Computed values

- TiNbCo10 in C2/m: r2SCAN+rVV10 (remark: doubtful: it includes the strain energy of another functional's geometry) TiCo5–NbCo5 mixing energy (Cmmm endmembers as reference) 0.348 meV/atom